First-principles data

Task: estimate the DFT (PBEsol) result for a neutral missing Po atom in a sheet of Br1 Po1 Rh1 (36-atom cell, from the pure elements).
Answer: defect formation energy 2.7 eV

Q: What does hybrid DFT (HSE06) give for a neutral missing I atom (site 3 of 4) in I3 Mo1 (No. 59) (32-atom cell, Mo-rich) (remark: doubtful: it includes the strain energy of another functional's geometry)?
A: The defect formation energy is 1.6 eV.